First-principles data

Hg3Cd4MgS8 in P3m1, neutral V_Cd center (site 2 of 4), 48-atom cell, from the pure elements by r²SCAN => energy of formation 4.4 eV
Na3Ba3PBi2 in P31m, neutral V_Na center, 27-atom cell, from the pure elements by r²SCAN => energy of formation 1.4 eV
HgC4N2H4Br2 in C2/m, neutral C_N center, 26-atom cell, from the pure elements by HSE06+D3(BJ) (remark: doubtful: it includes the strain energy of another functional's geometry) => energy of formation 2.1 eV
InAu2PdCo in P3m1, neutral V_In center, 30-atom cell, from the pure elements by PBEsol => energy of formation 2.3 eV
NbZr4CN4 in R-3m, neutral V_Zr center (next to 6 N), 30-atom cell, from the pure elements by r²SCAN => energy of formation 2.7 eV
Ga2Rh3La in P6/mmm, neutral V_La center, 36-atom cell, from the pure elements by r²SCAN => energy of formation 3.9 eV
Ge4Bi3InTe10 in Pm, neutral V_Te center (site 5 of 10), 36-atom cell, from the pure elements by r²SCAN (remark: doubtful: it includes the strain energy of another functional's geometry) => energy of formation 1.3 eV
GaMn4CuSe8 in I-4m2, neutral V_Se center (next to 1 Cu and 3 Mn), 28-atom cell, from the pure elements by HSE06 (remark: doubtful: it includes the strain energy of another functional's geometry) => energy of formation 1.2 eV
NiRuTa2Si2 in R3m, neutral V_Ru center, 24-atom cell, from the pure elements by HSE06 (remark: doubtful: it includes the strain energy of another functional's geometry) => energy of formation 3.3 eV
ZnLaSi in P63/mmc, neutral V_Zn center, 24-atom cell, from the pure elements by PET-MAD-S 1.6 (machine-learned potential) => energy of formation 1.1 eV
SnAl3Ga2Sr5 in P-6m2, neutral Ga_Al center, 33-atom cell, from the pure elements by HSE06 (remark: doubtful: it includes the strain energy of another functional's geometry) => energy of formation -0.2 eV
Ni4PtMo in F-43m, neutral V_Pt center, 24-atom cell, from the pure elements by HSE06 (remark: doubtful: it includes the strain energy of another functional's geometry) => energy of formation 3.2 eV
Y6Sb2AsTe3 in P-1, neutral V_Y center (next to 3 Sb and 3 Te), 36-atom cell, from the pure elements by r²SCAN => energy of formation 1.9 eV
Al6TiSc in P4/mmm, neutral Al_Ti center, 64-atom cell, from the pure elements by HSE06 (remark: doubtful: it includes the strain energy of another functional's geometry) => energy of formation 2.1 eV
PbMgSe2 in P-1, neutral V_Se center (next to 3 Mg and 3 Pb), 32-atom cell, from the pure elements by HSE06 (remark: doubtful: it includes the strain energy of another functional's geometry) => energy of formation 2.6 eV
CuPt3Y2Ge4 in P-4m2, neutral Y_Pt center (5-fold site), 30-atom cell, from the pure elements by r2SCAN+SOC (remark: doubtful: it includes the strain energy of another functional's geometry) => energy of formation 2.9 eV
Pb3Ca in Pm-3m, neutral V_Ca center, 32-atom cell, Ca-rich by vdW-DF2 (remark: doubtful: it includes the strain energy of another functional's geometry) => energy of formation 1.3 eV
Zn5CdMgO7 in R3m, neutral Cu_i center, 42-atom cell, from the pure elements by SevenNet-l3i5 (machine-learned potential) => energy of formation 2.0 eV
YAuBi2 in P4/mmm, neutral Y vacancy, 32-atom cell, from the pure elements by vdW-DF-cx (remark: doubtful: it includes the strain energy of another functional's geometry) => energy of formation 2.3 eV
TaGaO4 in I41md, neutral V_O center (next to 2 Ga and 1 Ta), 48-atom cell, from the pure elements by HSE06 => energy of formation 5.2 eV
Ga2Pd3Mn in P4/mmm, neutral Mn_Ga center, 24-atom cell, from the pure elements by OFR2 (remark: doubtful: it includes the strain energy of another functional's geometry) => energy of formation 0.4 eV
Ir2Nb5Ta in P-4m2, neutral Ir_Ta center, 32-atom cell, from the pure elements by HSE06 (remark: doubtful: it includes the strain energy of another functional's geometry) => energy of formation 0.3 eV
Zn4La in Cmcm, neutral V_La center, 30-atom cell, Zn-rich by HSE06 (remark: doubtful: it includes the strain energy of another functional's geometry) => energy of formation 2.2 eV
Zr3Co8Ni in Cm, neutral Zr-on-Co antisite (site 1 of 4), 36-atom cell, from the pure elements by SOGGA (remark: doubtful: it includes the strain energy of another functional's geometry) => energy of formation 0.0 eV